Computed values

| formula | space group | method | result |
|---|---|---|---|
| Sr2GeF8 | C2/m | r2SCAN | nearest-neighbour bond length d(Ge–F) 1.76 Å; nearest-neighbour bond length d(Sr–F) 2.39 Å |
| Pd5Ga3 | Pbam | r2SCAN | nearest-neighbour bond length d(Pd–Ga) 2.51 Å |
| CmTaO4 | C2/c | r2SCAN | nearest-neighbour bond length d(Ta–O) 1.86 Å; closest curium–oxygen separation 2.38 Å |
| Mg5Rh4Ir | P4/mmm | r2SCAN | nearest-neighbour bond length d(Mg–Rh) 2.67 Å; nearest-neighbour bond length d(Mg–Ir) 2.68 Å |
| TiFe4Al8 | I4/mmm | r2SCAN | NN Fe–Fe separation 2.47 Å; nearest-neighbour bond length d(Fe–Al) 2.48 Å; nearest-neighbour bond length d(Ti–Al) 2.85 Å |
| Fe2VO3(PO4) | Cm | r2SCAN+U | nearest-neighbour bond length d(P–O) 1.54 Å; nearest-neighbour bond length d(V–O) 1.69 Å; nearest-neighbour bond length d(Fe–O) 2.06 Å |
| CsNaCoI4 | P2_1/m | r2SCAN+U+rVV10 | nearest-neighbour bond length d(Co–I) 2.58 Å; nearest-neighbour bond length d(Na–I) 3.09 Å; nearest-neighbour bond length d(Cs–I) 3.69 Å |
| PdPt2Au8 | C2/m | r2SCAN | nearest-neighbour bond length d(Pt–Au) 2.83 Å; NN Au–Au separation 2.85 Å; nearest-neighbour bond length d(Pd–Au) 2.86 Å |